Computed values

We ran HSE06 on TaNbPt in Fmmm and found that its density of states within about 0.2 eV of the Fermi level is 0.577 states/eV per atom.

When AgCuCdPbSe4 in I-4 is calculated with optB88-vdW, the density of states within about 0.2 eV of the Fermi level is 0.260 states/eV per atom.

When MgYAu2 in Fm-3m is calculated with HSE06, the density of states within about 0.2 eV of the Fermi level is 0.505 states/eV per atom and the mean Fermi velocity is 8.334 10⁵ m/s.

When Y3Zr in Pm-3m is calculated with HSE06, the density of states within about 0.2 eV of the Fermi level is 1.251 states/eV per atom and the mean Fermi velocity is 2.660 10⁵ m/s.

We ran WC on Y2IrGa3 in Cm and found that its density of states within about 0.2 eV of the Fermi level is 0.561 states/eV per atom.

We ran PBEsol on TaTi3Sb2P2 in P3m1 and found that its density of states within about 0.2 eV of the Fermi level is 0.401 states/eV per atom, its shear modulus (Hill average) is 81.02 GPa, its Young's modulus (Hill average) is 202.3 GPa, its elastic constant C11 is 211.5 GPa, its elastic constant C12 is 83.44 GPa and its elastic constant C13 is 102.4 GPa.

When MoAs in P-6m2 is calculated with rSCAN, the density of states within about 0.2 eV of the Fermi level is 0.430 states/eV per atom and the mean Fermi velocity is 5.655 10⁵ m/s.

When HfTi2InC in P4/mmm is calculated with SCAN, the density of states within about 0.2 eV of the Fermi level is 0.729 states/eV per atom.

When Ba2SrNa in P4mm (on the lattice of Ba2SrCa) is calculated with HSE06, the density of states within about 0.2 eV of the Fermi level is 1.113 states/eV per atom and the mean Fermi velocity is 2.830 10⁵ m/s.

When NiAs-type NbS in P63/mmc (+3% biaxial strain in the (10-10) plane, other dimensions held) is calculated with HSE06, the density of states within about 0.2 eV of the Fermi level is 0.585 states/eV per atom, the mean Fermi velocity is 6.401 10⁵ m/s, the energy relative to the unstrained cell is 38.03 meV/atom and the mean in-plane stress, positive in tension is 12.50 GPa.

When MnCuF6 in R-3 is calculated with PBEsol (remark: not the ground state), the density of states within about 0.2 eV of the Fermi level is 0.454 states/eV per atom, the spin polarisation near the Fermi level is -99.94 %, the shear modulus (Hill average) is 21.18 GPa, the Young's modulus (Hill average) is 52.65 GPa, the elastic constant C11 is 52.68 GPa and the elastic constant C12 is 7.08 GPa.

When layered perovskite Sr2VO4 (biaxially strained by +3% in the (001) plane) is calculated with optB88-vdW, the density of states within about 0.2 eV of the Fermi level is 0.451 states/eV per atom, the spin polarisation near the Fermi level is 85.74 % and the largest spin moment on one atom is 0.723 μB.

We ran PBEsol on TmSc2O4I in P4/mmm and found that its density of states within about 0.2 eV of the Fermi level is 0.678 states/eV per atom, its spin polarisation near the Fermi level is -99.99 % and its largest spin moment on one atom is 1.816 μB.

When TiNb2Sn in Ama2 is calculated with LDA, the density of states within about 0.2 eV of the Fermi level is 1.569 states/eV per atom.

We ran MS0 on Pt2Cd in P-3m1 and found that its density of states within about 0.2 eV of the Fermi level is 0.514 states/eV per atom and its mean Fermi velocity is 6.420 10⁵ m/s.

We ran LDA on TaWGeSi3 in P4mm (+1.6% biaxial strain in the (100) plane) and found that its density of states within about 0.2 eV of the Fermi level is 0.249 states/eV per atom.